First-principles data

## monoclinic ScNiAl4 [P21/m], (110) surface, 3.8 Å thick layer
DFT-PBEsol results
specific surface energy: 1.7 J/m2

## trigonal PdFeTe2 [P-3m1], (11-20) surface, 8.0 Å thick layer
DFT (r2SCAN) results
specific surface energy: 0.4 J/m2

## rhombohedral ZnGa4As4S [R3m], (11-20) surface, 7.9 Å thick layer
MACE-MPA-0 (machine-learned potential) results
specific surface energy: 0.5 J/m2

## monoclinic Y6P5As [C2/m], (010) surface, 17.9 Å thick layer
DFT (LDA) results
remark: doubtful: it includes the strain energy of another functional's geometry
specific surface energy: 1.8 J/m2

## rhombohedral Eu2PBr [R-3m], (10-10) surface, 4.9 Å thick layer
hybrid DFT (HSE06) results
remark: doubtful: it includes the strain energy of another functional's geometry
specific surface energy: 0.6 J/m2

## trigonal Fe2Co3Ge [P-3m1], (10-10) surface, 10.3 Å thick layer
PET-OMat-S (machine-learned potential) results
specific surface energy: 2.2 J/m2

## orthorhombic Au2Ag [Cmcm], (100) surface, 6.1 Å thick layer
DFT-PBEsol results
specific surface energy: 1.2 J/m2

## Ruddlesden-Popper Rb3Cd2Cl7, (100) surface, 7.8 Å thick layer
HISS+SOC results
remark: doubtful: it includes the strain energy of another functional's geometry
specific surface energy: 0.2 J/m2

## Mg3Pd3Ga2 [Cmcm], (001) surface, 19.6 Å film
DFT-PBEsol results
specific surface energy: 1.2 J/m2

## orthorhombic VPtB [Cmcm], (001) surface, 10.2 Å thick layer
SOGGA results
remark: doubtful: it includes the strain energy of another functional's geometry
specific surface energy: 3.3 J/m2

## tetragonal Ta2TiO6 [P42/mnm], (001) surface, 8.9 Å thick layer
MACE-MPA-0 (machine-learned potential) results
specific surface energy: 1.2 J/m2

## BaLa2SnO6 [P21/c], (001) surface, 13.1 Å film
SevenNet-0 (machine-learned potential) results
specific surface energy: 1.0 J/m2

## orthorhombic La3Ni [Pnma], (100) surface, 3.5 Å thick layer
AM05 results
remark: doubtful: it includes the strain energy of another functional's geometry
specific surface energy: 1.3 J/m2

## tetragonal Ti2TaNi2Al5 [P4/mbm], (101) surface, 3.6 Å thick layer
DFT (r2SCAN) results
specific surface energy: 2.0 J/m2

## hexagonal CaPtP [P63/mmc], (11-20) surface, 8.0 Å thick layer
hybrid DFT (HSE06) results
remark: doubtful: it includes the strain energy of another functional's geometry
specific surface energy: 1.2 J/m2

## hexagonal V4N2PAs [P-6m2], (11-20) surface, 6.0 Å thick layer
vdW-DF3-opt1 results
remark: doubtful: it includes the strain energy of another functional's geometry
specific surface energy: 2.0 J/m2

## monoclinic Au3Ag4Sn2 [C2/m], (001) surface, 16.7 Å thick layer
r²SCAN+SOC results
remark: doubtful: it includes the strain energy of another functional's geometry
specific surface energy: 0.9 J/m2

## NaCl-type YSe, (001) surface, 8.5 Å thick layer
DFT (LDA) results
remark: doubtful: it includes the strain energy of another functional's geometry
specific surface energy: 0.7 J/m2

## MgLaNi2Ga2 [P-3m1], (11-20) surface, 6.3 Å film
HSE12s results
remark: doubtful: it includes the strain energy of another functional's geometry
specific surface energy: 1.3 J/m2

## orthorhombic YZn2Ge2 [Cmcm], (001) surface, 7.9 Å thick layer
rev-vdW-DF2 results
remark: doubtful: it includes the strain energy of another functional's geometry
specific surface energy: 1.2 J/m2

## monoclinic Pb2CdSeTe2 [C2/m], (110) surface, 8.3 Å thick layer
hybrid DFT (HSE06) results
specific surface energy: 0.1 J/m2

## tetragonal La2FeAlO6 [I4/m], (100) surface, 10.8 Å thick layer
hybrid DFT (HSE06) results
remark: not the ground state
specific surface energy: 1.1 J/m2

## tetragonal Ta2NbSi2 [P4/mbm], (100) surface, 6.7 Å thick layer
DFT (LDA) results
remark: doubtful: it includes the strain energy of another functional's geometry
specific surface energy: 3.0 J/m2

## monoclinic Nb2Te3 [C2/m], (100) surface, 6.2 Å thick layer
optB88-vdW results
remark: doubtful: it includes the strain energy of another functional's geometry
specific surface energy: 0.1 J/m2